V_O + NH complex near the a-La₂O₃/a-SiO₂ interface, 0.5 Å deep in a-La₂O₃, measured from interface 1 / DFT-r2SCAN (remark: one site in one model; a metastable level in HSE06; the passivant doesn't stay bonded at the defect; its depth differs with its charge; the same calculation in HSE06 missed its lab check) / Et − Ev (+2/+1), a-La₂O₃ 1.17 eV
polar orthorhombic (Pca21) Hf₀.₅Zr₀.₅O₂ with Ge on 3.12% of the cation sites and Ce on 3.12% of the cation sites, fully relaxed, one Hf₁₅Zr₁₅GeCeO₆₄ special quasirandom structure (SQS), single-domain, x_1 along the long axis and x_3 along P, with P referenced to fluorite / DFT-r2SCAN (remark: not checked against measurements) / stiffness coefficient C11 333 GPa / stiffness coefficient C22 390 GPa / stiffness coefficient C33 388 GPa / stiffness coefficient C23 131 GPa / stiffness coefficient C13 100 GPa / stiffness coefficient C12 130 GPa